Relaxed structures from a DFT study of a Ga vacancy near the interface of pseudomorphic Al0.25Ga0.75N on GaN(0001)

They can include metastable forms and reference structures, such as a clean host or a free molecule. Learned potentials proposed many of the starting structures, and made any amorphous part.

A periodic cell (Al20Ga139N160, charge -1, net moment 2 μB), relaxed in r2SCAN:
319
Lattice="12.7344 0 0 0 11.0283 0 0 0 25.7721" pbc="T T T"
N 0 1.84 0.711
N 3.183 1.838 0.666
N 6.367 1.84 0.71
N 9.551 1.838 0.664
N 1.59 4.594 0.711
N 4.777 4.594 0.71
N 7.957 4.594 0.708
N 11.144 4.594 0.709
N 0 7.352 0.665
N 3.183 7.354 0.711
N 6.367 7.352 0.664
N 9.55 7.354 0.709
N 1.593 10.109 0.712
N 4.773 10.109 0.711
N 7.96 10.109 0.71
N 11.141 10.108 0.71
Ga 1.596 0.922 1.338
Ga 4.77 0.922 1.338
Ga 7.964 0.922 1.336
Ga 11.137 0.922 1.337
Ga -0.001 3.676 1.349
Ga 3.183 3.671 1.338
Ga 6.367 3.676 1.348
Ga 9.55 3.67 1.336
Ga 1.586 6.436 1.338
Ga 4.78 6.436 1.337
Ga 7.954 6.436 1.336
Ga 11.147 6.436 1.336
Ga -0.001 9.184 1.338
Ga 3.183 9.191 1.35
Ga 6.367 9.184 1.337
Ga 9.55 9.19 1.348
N 1.593 0.92 3.292
N 4.773 0.92 3.292
N 7.96 0.92 3.29
N 11.141 0.92 3.291
N 0 3.676 3.298
N 3.183 3.674 3.292
N 6.367 3.676 3.298
N 9.551 3.674 3.29
N 1.59 6.434 3.292
N 4.777 6.434 3.291
N 7.957 6.434 3.289
N 11.144 6.434 3.29
N 0 9.188 3.292
N 3.183 9.191 3.3
N 6.367 9.188 3.29
N 9.551 9.19 3.297
Ga 0 1.837 3.934
Ga 3.184 1.838 3.938
Ga 6.367 1.838 3.934
Ga 9.551 1.838 3.936
Ga 1.592 4.596 3.934
Ga 4.775 4.596 3.934
Ga 7.96 4.596 3.932
Ga 11.141 4.596 3.933
Ga 0 7.352 3.937
Ga 3.183 7.352 3.934
Ga 6.367 7.352 3.936
Ga 9.551 7.351 3.933
Ga 1.591 10.11 3.935
Ga 4.776 10.11 3.934
Ga 7.958 10.11 3.933
Ga 11.143 10.11 3.934
N 0 1.838 5.885
N 3.184 1.838 5.888
N 6.368 1.838 5.885
N 9.551 1.838 5.885
N 1.592 4.596 5.885
N 4.776 4.595 5.885
N 7.96 4.595 5.882
N 11.143 4.595 5.883
N 0 7.353 5.886
N 3.183 7.353 5.885
N 6.367 7.353 5.885
N 9.551 7.352 5.883
N 1.591 10.111 5.887
N 4.776 10.11 5.886
N 7.959 10.109 5.883
N 11.143 10.109 5.885
Ga 1.591 0.92 6.531
Ga 4.776 0.919 6.53
Ga 7.96 0.918 6.529
Ga 11.143 0.919 6.53
Ga -0.001 3.677 6.53
Ga 3.184 3.677 6.529
Ga 6.37 3.677 6.53
Ga 9.551 3.677 6.529
Ga 1.592 6.434 6.53
Ga 4.776 6.434 6.527
Ga 7.96 6.433 6.529
Ga 11.141 6.433 6.529
Ga -0.001 9.191 6.53
Ga 3.184 9.191 6.53
Ga 6.368 9.191 6.53
Ga 9.55 9.189 6.53
N 1.592 0.921 8.481
N 4.776 0.92 8.479
N 7.96 0.916 8.475
N 11.144 0.919 8.477
N 0 3.676 8.48
N 3.184 3.677 8.479
N 6.37 3.678 8.48
N 9.551 3.676 8.474
N 1.592 6.434 8.479
N 4.774 6.435 8.474
N 7.959 6.433 8.473
N 11.142 6.433 8.474
N 0 9.191 8.479
N 3.184 9.192 8.482
N 6.367 9.191 8.477
N 9.551 9.189 8.479
Ga 3.185 1.84 9.123
Ga 6.371 1.836 9.121
Ga 9.55 1.84 9.126
Ga 12.731 1.838 9.128
Ga 1.591 4.596 9.125
Ga 4.777 4.598 9.12
Ga 7.967 4.599 9.133
Ga 11.138 4.596 9.129
Ga 9.549 7.348 9.13
Ga 3.184 7.351 9.123
Ga 6.37 7.351 9.125
Ga 12.731 7.351 9.122
Ga 1.59 10.111 9.124
Ga 4.779 10.11 9.125
Ga 7.959 10.108 9.128
Ga 11.141 10.11 9.127
N 3.186 1.842 11.072
N 6.373 1.834 11.068
N 9.548 1.833 11.06
N 12.732 1.838 11.078
N 1.596 4.597 11.075
N 4.776 4.601 11.068
N 7.97 4.599 11.075
N 11.14 4.598 11.067
N 9.553 7.344 11.067
N 0.001 7.353 11.069
N 3.182 7.353 11.074
N 6.363 7.351 11.06
N 1.589 10.115 11.076
N 4.779 10.114 11.075
N 7.957 10.103 11.077
N 11.145 10.109 11.074
Ga 1.592 0.926 11.719
Ga 4.781 0.925 11.718
Ga 7.968 0.917 11.717
Ga 11.132 0.922 11.726
Ga 3.19 3.682 11.718
Ga 6.393 3.689 11.689
Ga 12.724 3.682 11.714
Ga 1.588 6.436 11.716
Ga 4.783 6.44 11.714
Ga 11.138 6.43 11.72
Ga 3.184 9.194 11.704
Ga 6.369 9.178 11.725
Ga 9.551 9.176 11.716
Ga 12.732 9.188 11.717
Ga 9.544 3.676 11.78
Ga 7.957 6.424 11.782
N 9.684 3.539 13.646
N 6.188 3.572 13.591
N 7.907 6.608 13.649
N 1.628 0.943 13.678
N 4.741 0.941 13.677
N 7.999 0.918 13.675
N 11.133 0.903 13.681
N 0.023 3.684 13.656
N 3.186 3.653 13.678
N 1.563 6.456 13.676
N 4.795 6.47 13.674
N 11.179 6.451 13.675
N 0.012 9.146 13.675
N 3.177 9.198 13.651
N 6.34 9.183 13.681
N 9.569 9.195 13.657
Ga 6.397 1.809 14.302
Al 9.564 1.838 14.271
Ga 12.727 1.847 14.281
Al 3.188 1.85 14.276
Ga 1.59 4.602 14.289
Ga 4.771 4.637 14.304
Ga 11.103 4.584 14.275
Ga 9.521 7.317 14.276
Al 12.728 7.345 14.276
Ga 3.178 7.363 14.289
Al 6.377 7.36 14.272
Ga 1.588 10.115 14.288
Ga 4.766 10.118 14.291
Ga 7.965 10.089 14.281
Ga 11.151 10.095 14.291
N 3.183 1.843 16.174
N 9.556 1.818 16.177
N 0.002 1.875 16.247
N 11.184 4.58 16.247
N 0.002 7.351 16.175
N 6.352 7.366 16.178
N 9.559 7.393 16.248
N 1.622 10.094 16.249
N 7.99 10.087 16.249
N 6.366 1.861 16.253
N 1.562 4.582 16.251
N 4.796 4.585 16.254
N 3.18 7.392 16.251
N 4.736 10.095 16.253
N 11.118 10.086 16.254
N 7.923 4.574 16.458
Ga 1.595 0.925 16.845
Ga 4.763 0.92 16.849
Ga 7.972 0.917 16.848
Ga 11.142 0.916 16.845
Al 0 3.679 16.838
Ga 3.176 3.673 16.849
Al 6.334 3.657 16.837
Ga 9.573 3.655 16.806
Ga 1.584 6.439 16.849
Ga 11.144 6.434 16.841
Ga 7.952 6.462 16.807
Ga 0.001 9.18 16.848
Al 3.18 9.192 16.846
Ga 6.364 9.19 16.846
Al 9.554 9.188 16.839
Ga 4.781 6.446 16.852
N 0.002 3.676 18.737
N 6.354 3.669 18.741
N 3.181 9.191 18.742
N 9.551 9.192 18.738
N 1.625 0.939 18.808
N 4.739 0.938 18.811
N 7.991 0.936 18.811
N 11.113 0.935 18.809
N 3.181 3.638 18.811
N 9.557 3.633 18.8
N 1.558 6.453 18.811
N 4.805 6.454 18.813
N 7.923 6.461 18.801
N 11.177 6.453 18.808
N 0.001 9.151 18.811
N 6.364 9.156 18.81
Ga 0 1.845 19.406
Al 3.182 1.839 19.409
Ga 6.367 1.84 19.409
Al 9.553 1.837 19.401
Ga 1.583 4.592 19.408
Ga 4.776 4.595 19.41
Ga 7.955 4.593 19.381
Ga 11.146 4.591 19.399
Ga 3.181 7.36 19.41
Al 6.367 7.354 19.403
Ga 9.549 7.358 19.4
Al 12.732 7.351 19.408
Ga 1.596 10.107 19.409
Ga 4.768 10.106 19.409
Ga 7.965 10.105 19.407
Ga 11.137 10.105 19.407
N 3.183 1.839 21.3
N 9.551 1.837 21.296
N 0 7.352 21.3
N 6.366 7.353 21.297
N 0 1.876 21.369
N 6.366 1.875 21.37
N 1.558 4.576 21.37
N 4.806 4.577 21.371
N 7.925 4.576 21.356
N 11.175 4.576 21.366
N 3.182 7.391 21.372
N 9.55 7.39 21.366
N 1.624 10.091 21.371
N 4.741 10.091 21.371
N 7.991 10.09 21.369
N 11.109 10.09 21.369
Ga 1.597 0.923 21.971
Ga 4.768 0.923 21.971
Ga 7.966 0.922 21.968
Ga 11.136 0.923 21.968
Ga 3.182 3.669 21.971
Al 6.369 3.677 21.965
Ga 9.548 3.67 21.962
Al 12.732 3.676 21.97
Ga 1.584 6.437 21.971
Ga 4.782 6.438 21.969
Ga 7.952 6.434 21.962
Ga 11.147 6.436 21.966
Ga -0.001 9.183 21.97
Al 3.182 9.191 21.973
Ga 6.367 9.183 21.969
Al 9.55 9.189 21.969
N 1.626 0.94 23.929
N 4.74 0.94 23.929
N 7.994 0.939 23.927
N 11.107 0.939 23.927
N 3.183 3.636 23.929
N 9.55 3.636 23.924
N -0.001 3.676 23.864
N 6.367 3.676 23.862
N 1.556 6.453 23.929
N 4.81 6.454 23.928
N 7.923 6.453 23.924
N 11.177 6.453 23.926
N -0.001 9.15 23.929
N 3.183 9.191 23.867
N 6.366 9.15 23.928
N 9.55 9.19 23.864
Ga -0.001 1.843 24.53
Al 3.183 1.838 24.54
Ga 6.367 1.843 24.528
Al 9.55 1.839 24.537
Ga 1.587 4.593 24.53
Ga 4.779 4.593 24.529
Ga 7.955 4.593 24.527
Ga 11.145 4.593 24.527
Al -0.001 7.352 24.538
Ga 3.183 7.357 24.531
Al 6.367 7.352 24.537
Ga 9.55 7.356 24.527
Ga 1.595 10.107 24.531
Ga 4.771 10.107 24.53
Ga 7.962 10.107 24.529
Ga 11.138 10.107 24.529

A periodic cell (Al20Ga139N160, charge +3), relaxed in r2SCAN:
319
Lattice="12.7344 0 0 0 11.0283 0 0 0 25.7721" pbc="T T T"
N 0.001 1.844 0.719
N 3.187 1.843 0.674
N 6.369 1.846 0.718
N 9.551 1.843 0.673
N 1.593 4.598 0.719
N 4.78 4.598 0.719
N 7.958 4.598 0.72
N 11.144 4.598 0.719
N 0.001 7.356 0.674
N 3.187 7.358 0.719
N 6.369 7.355 0.673
N 9.551 7.358 0.719
N 1.595 10.113 0.721
N 4.776 10.114 0.719
N 7.962 10.115 0.718
N 11.142 10.113 0.72
Ga 1.597 0.927 1.343
Ga 4.772 0.928 1.344
Ga 7.965 0.928 1.345
Ga 11.138 0.927 1.343
Ga 3.185 3.675 1.345
Ga 9.551 3.675 1.345
Ga 1.587 6.44 1.343
Ga 4.782 6.44 1.345
Ga 7.955 6.44 1.345
Ga 11.149 6.44 1.343
Ga 0 9.188 1.344
Ga 6.368 9.189 1.341
Ga 0.001 3.68 1.355
Ga 6.368 3.681 1.359
Ga 3.185 9.195 1.354
Ga 9.552 9.195 1.355
N 1.587 0.927 3.301
N 4.77 0.928 3.304
N 7.955 0.928 3.304
N 11.135 0.927 3.3
N 3.178 3.682 3.304
N 6.362 3.682 3.314
N 9.544 3.681 3.304
N 12.728 3.682 3.307
N 1.583 6.44 3.3
N 4.771 6.439 3.303
N 7.953 6.439 3.303
N 11.139 6.44 3.299
N 3.178 9.197 3.306
N 6.363 9.195 3.298
N 9.546 9.197 3.307
N 12.728 9.194 3.301
Ga 3.176 1.844 3.931
Ga 6.363 1.843 3.934
Ga 9.547 1.844 3.933
Ga 12.727 1.845 3.932
Ga 1.583 4.603 3.929
Ga 4.769 4.602 3.933
Ga 7.954 4.602 3.933
Ga 11.137 4.603 3.929
Ga 3.175 7.358 3.926
Ga 6.362 7.36 3.928
Ga 9.548 7.358 3.928
Ga 12.727 7.359 3.934
Ga 1.584 10.116 3.928
Ga 4.77 10.115 3.926
Ga 7.954 10.116 3.928
Ga 11.138 10.117 3.93
N 3.17 1.845 5.894
N 6.358 1.847 5.908
N 9.541 1.846 5.897
N 12.72 1.848 5.897
N 1.574 4.603 5.894
N 4.763 4.602 5.905
N 7.947 4.603 5.905
N 11.13 4.603 5.893
N 3.168 7.361 5.889
N 6.356 7.363 5.889
N 9.544 7.36 5.89
N 12.72 7.359 5.895
N 1.578 10.118 5.89
N 4.764 10.117 5.889
N 7.95 10.118 5.891
N 11.133 10.121 5.893
Ga 1.575 0.925 6.513
Ga 4.758 0.923 6.505
Ga 7.957 0.923 6.513
Ga 11.131 0.927 6.521
Ga 3.16 3.682 6.506
Ga 6.356 3.686 6.516
Ga 9.545 3.682 6.512
Ga 12.716 3.686 6.522
Ga 1.576 6.442 6.514
Ga 11.131 6.438 6.521
Ga 4.761 6.451 6.502
Ga 7.95 6.451 6.505
Ga 3.168 9.2 6.509
Ga 6.357 9.202 6.51
Ga 9.543 9.198 6.513
Ga 12.721 9.198 6.515
N 1.571 0.929 8.479
N 4.752 0.923 8.479
N 7.956 0.923 8.491
N 11.121 0.933 8.493
N 3.149 3.683 8.48
N 6.349 3.688 8.533
N 9.537 3.683 8.486
N 12.703 3.688 8.498
N 1.57 6.442 8.481
N 11.125 6.432 8.49
N 4.753 6.455 8.472
N 7.945 6.457 8.47
N 3.164 9.203 8.478
N 6.353 9.204 8.474
N 9.54 9.2 8.479
N 12.716 9.198 8.48
Ga 4.718 4.628 9.045
Ga 3.157 1.843 9.093
Ga 6.353 1.809 9.053
Ga 12.717 1.846 9.107
Ga 9.54 1.854 9.118
Ga 1.557 4.61 9.103
Ga 7.976 4.637 9.06
Ga 11.115 4.604 9.129
Ga 3.155 7.368 9.094
Ga 6.352 7.369 9.094
Ga 9.541 7.366 9.108
Ga 12.712 7.362 9.103
Ga 1.569 10.12 9.098
Ga 4.758 10.109 9.095
Ga 7.949 10.105 9.101
Ga 11.129 10.12 9.104
N 6.34 7.366 11.047
N 3.164 1.849 11.064
N 6.354 1.832 11.088
N 12.716 1.849 11.076
N 9.527 1.871 11.111
N 1.554 4.606 11.078
N 4.726 4.618 11.077
N 7.939 4.637 11.075
N 11.073 4.59 11.13
N 3.155 7.361 11.064
N 9.537 7.358 11.06
N 12.708 7.357 11.069
N 1.569 10.123 11.065
N 4.761 10.122 11.066
N 7.942 10.113 11.072
N 11.129 10.128 11.07
Ga 6.344 3.699 11.273
Ga 1.568 0.925 11.696
Ga 4.739 0.921 11.674
Ga 7.961 0.905 11.685
Ga 11.133 0.928 11.697
Ga 3.134 3.676 11.673
Ga 9.465 3.699 11.743
Ga 12.692 3.681 11.694
Ga 1.562 6.448 11.693
Ga 11.116 6.448 11.707
Ga 4.758 6.475 11.668
Ga 3.158 9.204 11.666
Ga 6.349 9.194 11.694
Ga 9.546 9.19 11.686
Ga 12.716 9.197 11.693
Ga 7.935 6.483 11.76
N 4.786 6.487 13.644
N 7.914 6.579 13.634
N 3.158 9.213 13.625
N 9.581 9.206 13.64
N 8.003 0.904 13.662
N 1.619 0.956 13.666
N 4.732 0.961 13.65
N 11.115 0.956 13.666
N 3.157 3.648 13.651
N 12.67 3.68 13.654
N 1.545 6.458 13.666
N 11.16 6.452 13.678
N 0 9.163 13.661
N 6.332 9.18 13.667
N 9.37 3.669 13.884
Ga 9.51 7.334 14.245
Al 6.396 7.351 14.24
Al 9.561 1.737 14.324
Al 3.167 1.845 14.28
Ga 12.732 1.843 14.297
Ga 1.514 4.615 14.284
Ga 11.135 4.649 14.347
Ga 3.133 7.404 14.279
Al 12.719 7.367 14.272
Ga 7.975 10.024 14.275
Ga 1.572 10.128 14.283
Ga 4.741 10.078 14.279
Ga 11.156 10.108 14.28
Ga 6.38 1.498 14.37
Ga 4.473 4.792 14.353
N 8.132 3.957 14.509
N 8.083 4.136 15.776
N 3.196 1.837 16.162
N 6.37 1.814 16.224
N 9.598 1.763 16.189
N 0.022 1.875 16.247
N 1.593 4.577 16.232
N 4.839 4.576 16.187
N 0.017 7.348 16.165
N 3.198 7.383 16.23
N 6.364 7.355 16.151
N 9.591 7.397 16.227
N 1.636 10.09 16.236
N 4.737 10.089 16.231
N 8.003 10.07 16.234
N 11.148 10.082 16.235
N 11.235 4.588 16.27
Al 6.354 3.613 16.747
Al 9.596 9.215 16.849
Ga 1.608 0.911 16.863
Ga 4.735 0.897 16.88
Ga 8.009 0.88 16.888
Ga 11.2 0.884 16.88
Ga 3.18 3.645 16.869
Ga 9.71 3.583 16.851
Al 0.051 3.667 16.87
Ga 1.597 6.437 16.86
Ga 11.183 6.448 16.879
Ga 4.791 6.461 16.871
Ga 7.975 6.743 16.908
Ga 0.026 9.173 16.862
Al 3.181 9.185 16.856
Ga 6.355 9.22 16.859
N 6.415 3.685 18.622
N 0.028 3.672 18.744
N 3.2 9.188 18.734
N 9.567 9.188 18.73
N 1.646 0.937 18.805
N 4.761 0.939 18.805
N 8.009 0.93 18.807
N 11.135 0.933 18.814
N 3.214 3.638 18.795
N 9.57 3.634 18.765
N 1.577 6.449 18.802
N 4.824 6.447 18.794
N 7.942 6.449 18.774
N 11.196 6.453 18.813
N 0.019 9.149 18.806
N 6.38 9.149 18.797
Ga 0.025 1.841 19.438
Al 3.198 1.836 19.428
Ga 6.389 1.85 19.405
Al 9.575 1.828 19.421
Ga 1.609 4.595 19.434
Ga 4.815 4.587 19.401
Ga 7.977 4.58 19.395
Ga 11.179 4.593 19.427
Al 0.024 7.354 19.43
Ga 3.192 7.36 19.43
Al 6.365 7.356 19.428
Ga 9.592 7.367 19.44
Ga 1.613 10.105 19.431
Ga 4.779 10.102 19.435
Ga 7.981 10.095 19.435
Ga 11.16 10.101 19.436
N 3.198 1.84 21.3
N 9.565 1.842 21.293
N 6.382 1.886 21.346
N 4.833 4.573 21.343
N 7.94 4.577 21.334
N 0.015 7.352 21.305
N 6.383 7.352 21.294
N 0.016 1.875 21.376
N 1.578 4.577 21.371
N 11.188 4.575 21.364
N 3.2 7.389 21.369
N 9.561 7.39 21.369
N 1.639 10.091 21.373
N 4.757 10.092 21.371
N 8.004 10.091 21.37
N 11.121 10.088 21.375
Ga 1.613 0.923 21.993
Ga 4.784 0.928 21.984
Ga 7.978 0.928 21.982
Ga 11.149 0.924 21.99
Al 0.016 3.676 21.988
Ga 3.203 3.669 21.985
Al 6.384 3.679 21.979
Ga 9.564 3.669 21.984
Ga 1.599 6.438 21.993
Ga 4.796 6.433 21.984
Ga 7.964 6.434 21.985
Ga 11.166 6.436 21.991
Ga 0.014 9.183 21.994
Al 3.196 9.191 21.99
Ga 6.379 9.184 21.992
Al 9.562 9.193 21.993
N 1.636 0.942 23.937
N 4.752 0.944 23.929
N 8 0.943 23.927
N 11.114 0.942 23.934
N 3.196 3.64 23.929
N 9.556 3.64 23.927
N 0.008 3.68 23.871
N 6.378 3.68 23.861
N 1.566 6.456 23.936
N 4.819 6.453 23.927
N 7.931 6.452 23.927
N 11.184 6.455 23.933
N 0.008 9.153 23.937
N 3.192 9.192 23.872
N 6.375 9.151 23.934
N 9.557 9.192 23.873
Ga 0.007 1.846 24.544
Ga 6.375 1.847 24.543
Ga 1.597 4.595 24.544
Ga 4.789 4.595 24.544
Ga 7.962 4.595 24.546
Ga 11.154 4.595 24.544
Ga 3.192 7.359 24.544
Ga 9.557 7.359 24.545
Ga 1.603 10.11 24.547
Ga 4.779 10.111 24.544
Ga 7.97 10.111 24.544
Ga 11.145 10.11 24.546
Al 3.193 1.842 24.551
Al 9.557 1.841 24.55
Al 0.007 7.355 24.553
Al 6.374 7.353 24.551

A periodic cell (Al20Ga139N160, charge +1, net moment 2 μB), relaxed in r2SCAN:
319
Lattice="12.7344 0 0 0 11.0283 0 0 0 25.7721" pbc="T T T"
N 0.001 1.84 0.714
N 3.187 1.839 0.667
N 6.37 1.841 0.711
N 9.552 1.839 0.667
N 1.593 4.593 0.713
N 4.78 4.594 0.711
N 7.959 4.594 0.712
N 11.145 4.594 0.712
N 0.001 7.351 0.667
N 3.187 7.353 0.71
N 6.37 7.352 0.664
N 9.552 7.354 0.712
N 1.595 10.108 0.714
N 4.777 10.109 0.709
N 7.962 10.108 0.709
N 11.141 10.108 0.713
Ga 1.598 0.923 1.339
Ga 4.772 0.923 1.337
Ga 7.965 0.922 1.338
Ga 11.138 0.923 1.339
Ga 3.185 3.671 1.339
Ga 9.552 3.67 1.339
Ga 1.588 6.436 1.337
Ga 4.782 6.436 1.338
Ga 7.955 6.436 1.339
Ga 11.148 6.436 1.339
Ga 0 9.184 1.338
Ga 3.185 9.191 1.347
Ga 6.369 9.184 1.336
Ga 0 3.677 1.351
Ga 6.369 3.677 1.351
Ga 9.551 9.19 1.351
N 1.585 0.926 3.297
N 4.768 0.926 3.296
N 7.954 0.926 3.297
N 11.133 0.926 3.298
N 3.176 3.68 3.297
N 6.36 3.681 3.305
N 9.543 3.679 3.297
N 12.725 3.681 3.305
N 1.582 6.439 3.295
N 4.771 6.439 3.296
N 7.951 6.438 3.297
N 11.136 6.438 3.297
N 3.177 9.195 3.301
N 6.362 9.193 3.295
N 9.544 9.195 3.304
N 12.726 9.193 3.296
Ga 3.175 1.843 3.934
Ga 6.361 1.842 3.934
Ga 9.543 1.845 3.939
Ga 12.725 1.843 3.935
Ga 1.582 4.601 3.932
Ga 4.767 4.6 3.932
Ga 7.953 4.601 3.934
Ga 11.132 4.601 3.935
Ga 3.175 7.356 3.928
Ga 6.361 7.357 3.934
Ga 9.544 7.356 3.934
Ga 12.725 7.357 3.936
Ga 1.583 10.115 3.93
Ga 4.769 10.115 3.929
Ga 7.952 10.116 3.932
Ga 11.136 10.117 3.934
N 3.167 1.847 5.893
N 6.355 1.848 5.897
N 12.716 1.85 5.897
N 9.535 1.851 5.899
N 1.57 4.604 5.893
N 4.759 4.603 5.894
N 7.943 4.604 5.895
N 11.122 4.603 5.895
N 3.167 7.361 5.887
N 6.354 7.362 5.891
N 9.537 7.36 5.894
N 12.716 7.361 5.894
N 1.575 10.119 5.888
N 4.761 10.12 5.887
N 7.946 10.123 5.892
N 11.128 10.123 5.893
Ga 1.572 0.928 6.522
Ga 4.76 0.928 6.52
Ga 7.947 0.93 6.531
Ga 11.124 0.931 6.534
Ga 3.162 3.686 6.52
Ga 6.352 3.687 6.524
Ga 9.532 3.688 6.535
Ga 12.71 3.688 6.533
Ga 1.574 6.443 6.522
Ga 4.758 6.446 6.517
Ga 7.945 6.443 6.527
Ga 11.126 6.439 6.532
Ga 3.167 9.201 6.518
Ga 6.353 9.202 6.519
Ga 9.537 9.2 6.524
Ga 12.717 9.2 6.523
N 1.564 0.933 8.481
N 4.754 0.934 8.484
N 7.943 0.938 8.5
N 11.112 0.941 8.498
N 3.15 3.69 8.483
N 6.342 3.692 8.498
N 9.516 3.695 8.503
N 12.694 3.693 8.501
N 1.567 6.447 8.481
N 4.751 6.449 8.476
N 7.938 6.444 8.487
N 11.12 6.436 8.493
N 3.162 9.206 8.479
N 6.349 9.208 8.475
N 9.531 9.205 8.483
N 12.71 9.204 8.482
Ga 3.156 1.849 9.107
Ga 6.345 1.848 9.104
Ga 9.528 1.867 9.145
Ga 12.71 1.852 9.123
Ga 1.556 4.612 9.116
Ga 4.738 4.615 9.089
Ga 7.932 4.62 9.13
Ga 3.157 7.367 9.107
Ga 6.347 7.37 9.108
Ga 9.531 7.367 9.122
Ga 12.709 7.366 9.114
Ga 1.567 10.123 9.111
Ga 4.756 10.12 9.109
Ga 7.94 10.119 9.116
Ga 11.121 10.126 9.118
Ga 11.1 4.607 9.15
N 6.335 7.374 11.048
N 3.155 1.852 11.065
N 6.342 1.852 11.095
N 9.519 1.891 11.126
N 12.708 1.857 11.084
N 1.543 4.612 11.079
N 4.719 4.617 11.074
N 7.894 4.624 11.126
N 11.06 4.598 11.139
N 3.154 7.366 11.066
N 9.534 7.368 11.064
N 12.707 7.366 11.071
N 1.567 10.127 11.07
N 4.755 10.129 11.067
N 7.936 10.127 11.075
N 11.124 10.139 11.076
Ga 6.303 3.698 11.616
Ga 1.564 0.932 11.709
Ga 4.738 0.928 11.699
Ga 7.946 0.924 11.711
Ga 11.119 0.943 11.722
Ga 3.127 3.683 11.694
Ga 12.683 3.692 11.716
Ga 1.562 6.453 11.706
Ga 4.756 6.47 11.686
Ga 11.113 6.458 11.723
Ga 3.161 9.207 11.688
Ga 6.345 9.2 11.708
Ga 9.536 9.203 11.702
Ga 12.711 9.206 11.707
Ga 9.446 3.721 11.802
Ga 7.93 6.486 11.778
N 4.803 6.455 13.645
N 7.927 6.629 13.636
N 3.174 9.205 13.639
N 9.569 9.244 13.644
N 7.979 0.95 13.671
N 1.61 0.954 13.671
N 4.733 0.97 13.661
N 11.1 0.977 13.682
N 3.147 3.65 13.656
N 12.672 3.698 13.668
N 1.552 6.466 13.668
N 11.171 6.475 13.68
N 6.33 9.194 13.666
N 12.731 9.175 13.668
N 9.385 3.697 13.938
Al 6.391 7.361 14.242
Ga 6.373 1.78 14.297
Al 9.534 1.793 14.337
Al 3.167 1.85 14.273
Ga 12.725 1.857 14.303
Ga 1.549 4.618 14.289
Ga 4.699 4.638 14.257
Ga 3.172 7.368 14.28
Ga 9.523 7.37 14.253
Al 12.729 7.374 14.276
Ga 1.585 10.122 14.287
Ga 4.76 10.117 14.287
Ga 7.95 10.083 14.277
Ga 11.148 10.13 14.291
Ga 11.115 4.664 14.357
N 8.111 4.008 14.582
N 8.086 4.397 15.978
N 6.385 7.332 16.142
N 3.201 1.832 16.16
N 6.384 1.845 16.215
N 9.59 1.78 16.205
N 1.598 4.573 16.24
N 4.864 4.558 16.18
N 0.027 7.348 16.168
N 3.207 7.378 16.231
N 9.593 7.384 16.222
N 1.642 10.087 16.241
N 4.758 10.082 16.239
N 8.004 10.074 16.232
N 11.138 10.077 16.245
N 0.022 1.869 16.255
N 11.232 4.58 16.284
Ga 8.002 6.421 16.71
Ga 4.772 0.905 16.848
Al 6.413 3.639 16.766
Ga 3.214 3.655 16.837
Ga 4.81 6.433 16.826
Al 3.199 9.181 16.843
Ga 6.385 9.166 16.838
Al 9.572 9.179 16.837
Ga 1.617 0.913 16.854
Ga 7.991 0.888 16.862
Ga 11.181 0.887 16.874
Ga 9.668 3.603 16.868
Al 0.05 3.667 16.864
Ga 1.608 6.434 16.852
Ga 11.179 6.446 16.862
Ga 0.024 9.174 16.854
N 0.035 3.664 18.746
N 6.417 3.672 18.656
N 7.952 6.405 18.7
N 3.205 9.179 18.73
N 9.569 9.177 18.726
N 1.651 0.929 18.804
N 4.769 0.93 18.794
N 8.011 0.923 18.802
N 11.138 0.921 18.819
N 3.221 3.63 18.785
N 9.583 3.62 18.796
N 1.583 6.443 18.802
N 4.829 6.433 18.774
N 11.202 6.445 18.808
N 0.023 9.142 18.806
N 6.389 9.134 18.788
Ga 0.028 1.832 19.425
Al 3.209 1.829 19.407
Ga 6.393 1.841 19.395
Al 9.576 1.817 19.414
Ga 1.62 4.585 19.415
Ga 4.822 4.579 19.385
Ga 7.985 4.579 19.392
Ga 11.183 4.586 19.416
Al 0.025 7.345 19.416
Ga 3.209 7.348 19.406
Al 6.399 7.324 19.366
Ga 9.563 7.337 19.382
Ga 1.62 10.096 19.415
Ga 4.793 10.091 19.407
Ga 7.983 10.086 19.41
Ga 11.157 10.086 19.419
N 3.203 1.831 21.291
N 9.568 1.828 21.295
N 6.386 1.874 21.348
N 4.835 4.564 21.341
N 7.945 4.566 21.343
N 0.02 7.344 21.299
N 6.393 7.336 21.26
N 9.56 7.377 21.342
N 0.019 1.867 21.374
N 1.583 4.568 21.365
N 11.194 4.567 21.365
N 3.207 7.381 21.359
N 1.643 10.082 21.367
N 4.762 10.082 21.358
N 8.007 10.081 21.36
N 11.125 10.078 21.369
Ga 1.618 0.915 21.977
Ga 4.788 0.916 21.967
Ga 7.98 0.914 21.969
Ga 11.153 0.912 21.977
Al 0.02 3.669 21.976
Ga 3.208 3.661 21.969
Al 6.387 3.669 21.967
Ga 9.568 3.659 21.971
Ga 1.606 6.43 21.975
Ga 4.807 6.427 21.958
Ga 7.969 6.426 21.965
Ga 11.162 6.431 21.968
Ga 0.017 9.175 21.978
Al 3.202 9.182 21.971
Ga 6.384 9.166 21.961
Al 9.564 9.177 21.968
N 1.638 0.935 23.93
N 4.753 0.935 23.921
N 8.002 0.934 23.922
N 11.117 0.934 23.929
N 3.198 3.633 23.923
N 9.559 3.632 23.923
N 0.011 3.673 23.866
N 6.379 3.672 23.857
N 1.568 6.449 23.927
N 4.823 6.447 23.915
N 7.933 6.447 23.919
N 11.185 6.45 23.923
N 0.01 9.146 23.93
N 6.377 9.141 23.917
N 3.195 9.185 23.862
N 9.559 9.183 23.859
Ga 0.009 1.839 24.534
Al 3.195 1.835 24.54
Ga 6.377 1.839 24.531
Al 9.559 1.834 24.54
Ga 1.599 4.589 24.533
Ga 4.791 4.59 24.53
Ga 7.965 4.589 24.532
Ga 11.155 4.59 24.532
Al 0.009 7.348 24.541
Al 6.377 7.346 24.537
Ga 3.196 7.352 24.529
Ga 9.559 7.352 24.532
Ga 1.606 10.103 24.534
Ga 4.783 10.102 24.528
Ga 7.971 10.101 24.528
Ga 11.146 10.102 24.533
